TASK on r2SCAN geometries run on InAlP2 (P-4m2) with Te on 6.25% of the P sites (1.4×10²¹ cm⁻³), ordered alloy, periodic array of neutral dopants, at the undoped r2SCAN lattice, no spin-orbit coupling (remark: not checked against measurements) finished: doped-to-undoped band velocity ratio at the Fermi surface, corrected for supercell band folding = 0.99, retained spectral weight (unfolded band, Fermi surface) = 94 %, Te band character at E_F = 3.6 %, site-projected band weight at the Fermi surface (replaced atom, before doping) = 2.4 %